Simulation summary

We ran r²SCAN on an H atom (of a hydroxyl; nearest O at 0.975 and 1.99 Å; its O has Zn at 2.11 Å (which has 4 O), In at 2.24 Å (5 O), Zn at 2.25 Å (4 O)) at interstitial H (charge +1; as a hydroxyl; nearest metals Zn at 2.4 Å, Zn at 2.4 Å, Ga at 2.7 Å, In at 2.9 Å and Zn at 3.4 Å) in amorphous InGaZnO4 of low density (4.75 g/cm³) (remark: such values missed their lab check, which had only other elements; a learned potential made the glass) and found that its ²H NMR quadrupolar coupling parameter C_Q is 0.271 MHz and its asymmetry parameter η of the electric field gradient tensor is 0.05.